DFT results

HSE06 gives a V_O–F complex near the interface of Al2O3 with As-terminated GaAs(001) (1.8 Å deep in a-Al2O3 from interface 1 (top As-terminated (001) surface of GaAs)) (remark: one site in one model; includes a wider rearrangement of the stack; its depth differs with its charge; not checked against measurements) a passivation reaction energy relative to F2 molecules, with the Fermi level at GaAs midgap (negative if exothermic) of -4.56 eV and a passivation reaction energy (negative if exothermic) from HF, releasing 1/2 H2, Fermi level at mid-gap of GaAs of -1.65 eV.